Computed values

[ωB97M-V//r2SCAN+rVV10] a-SiO2 (4.1 OH/nm²), reaction O-[C4H12NSi]* + AlMe3 → O-AlMe2* + [C4H12NSi]Me (AlMe3 = trimethylaluminium) at a full inhibitor layer of bis(dimethylamino)dimethylsilane (bound by SiMe2(NMe2)2 + H* → SiC4H12N* + C2H7N; 2.1 per nm²), slab cell with a surface area of 1.45 nm² (remark: not checked against measurements; one patch of a glass that a learned potential made; other bonds change too; the slab has a lower form): ΔE_r for non-interacting reactants going to non-interacting products = -1.03 eV